First-principles data

monoclinic Cu$_{2}$HfTe$_{2}$S in C2/m, No. 12; r2SCAN shifted to the HSE06 gap; refractive index at 589 nm (along b): 2.89; refractive index at 589 nm (at 40° from a): 3.33; refractive index at 589 nm (at 26° from c): 3.71
monoclinic K$_{2}$PaSe$_{3}$ in C2/m, No. 12; r2SCAN+rVV10; energy above hull: 0.0 meV/atom; cohesive energy: 4.46 eV/atom; density: 4.87 g/cm³; formation energy with spin-orbit coupling: -1.660 eV/atom
SrNiAuGa2 in P4/nmm; r²SCAN; mean Bader charge (Sr): 1.42 e; mean Bader charge (Ni): -0.49 e; mean Bader charge (Au): -1.23 e; mean Bader charge (Ga): 0.15 e
tetragonal Cs$_{2}$AgF$_{6}$ in I4/mmm, No. 139; HSE; sizes of the largest moments within atomic spheres (Ag): 0.38 μB; sizes of the largest moments within atomic spheres (F): 0.17 μB
rhombohedral CuAuO$_{2}$ in R$\bar{3}$m, No. 166; r²SCAN; net magnetic moment: 0.00 μB/atom
monoclinic Y$_{4}$AuPTe$_{2}$ in P2/m, No. 10; r2SCAN+rVV10; formation energy: -1.48 eV/atom
rhombohedral Mg$_{3}$RhZn$_{8}$ in R3m, No. 160; r²SCAN; mean Bader basin volume (Mg): 6.2 Å³; mean Bader basin volume (Rh): 22.5 Å³; mean Bader basin volume (Zn): 17.4 Å³
C12H16INO2S in P21; HSE; calculated least direct gap: 4.84 eV; calculated band gap with spin-orbit coupling: 4.65 eV; calculated least direct gap with spin-orbit coupling: 4.66 eV
orthorhombic Na$_{2}$MnCl$_{4}$ in Pbam, No. 55; r2SCAN+U; quadrupole coupling size (Mn): 18.7 MHz; highest NQR line (Mn): 5.28 MHz
tetragonal CaPtIn$_{5}$ in P4/mmm, No. 123; r²SCAN; colour CIELAB (L*): 87; colour CIELAB (a*): -2; colour CIELAB (b*): 8; colour CIELAB (C*): 8
hexagonal Ba$_{2}$EuI$_{6}$ in P$\bar{6}$2m, No. 189; r2SCAN+rVV10; other spins edge below the valence band top: 2.25 eV; other spins edge above the conduction band bottom: 0.07 eV
YMg4Zn in Pmma; r²SCAN; colour CIELAB (L*): 87; colour CIELAB (a*): 1; colour CIELAB (b*): -1; colour CIELAB (C*): 2
orthorhombic Y$_{2}$Ru$_{3}$Sn$_{5}$ in Ibam, No. 72; r²SCAN; volume: 21.4 Å³/atom
monoclinic Mg$_{2}$Pd$_{3}$Cu$_{2}$ in C2/m, No. 12; r²SCAN; field gradient Vzz (Mg): 0.56 ×10²¹ V/m²; field gradient's asymmetry (Mg): 0.26; quadrupole coupling size (Mg): 2.70 MHz; highest NQR line (Mg): 0.799 MHz; field gradient Vzz (Cu): -0.84 ×10²¹ V/m²; field gradient's asymmetry (Cu): 0.40
tetragonal NbRh$_{4}$Ga$_{5}$ in P4/mmm, No. 123; r²SCAN; resistivity times mean free path along worst axis: 31.7 ×10⁻¹⁶ Ω m²
Ag5AlF8 in I-4; r²SCAN; density: 5.33 g/cm³
monoclinic NaAgPuS$_{3}$ in P2$_{1}$/m, No. 11; r²SCAN; electron mass (at 3° from [101]): 3.3 m_e; electron mass (along b): 7.5 m_e; electron mass (at 17° from [10−1]): 25 m_e
orthorhombic YFe$_{2}$C$_{2}$ in Fddd, No. 70; r²SCAN; states at the Fermi level per eV per atom of its element (Y 4d): 0.56; states at the Fermi level per eV per atom of its element (Fe 3d): 0.99; states at the Fermi level per eV per atom of its element (C 2p): 0.17
V2WRu in P4/mmm; r²SCAN; field gradient Vzz (V): -1.98 ×10²¹ V/m²; field gradient's asymmetry (V): 0.96; quadrupole coupling size (V): 2.49 MHz; highest NQR line (V): 0.480 MHz; field gradient Vzz (W): -15.3 ×10²¹ V/m²; field gradient's asymmetry (W): 0.00
tetragonal Ni$_{2}$Pt$_{3}$Au in P4/mmm, No. 123; r²SCAN; bulk modulus: 219 GPa
cubic Ra$_{2}$YbAmO$_{6}$ in Fm$\bar{3}$m, No. 225; r²SCAN; magnetisation: 0.071 T
FrAuSn2 in Cmcm; r²SCAN; volume: 34.2 Å³/atom
orthorhombic Ca$_{4}$Pd$_{3}$Ag in Pmm2, No. 25; r²SCAN; reflectance (450 nm): 48 %; reflectance (550 nm): 55 %; reflectance (633 nm): 60 %; reflectance (650 nm): 61 %
BaCoCl4 in I41/amd; r2SCAN+U+rVV10; energy above hull: 65 meV/atom; density: 2.98 g/cm³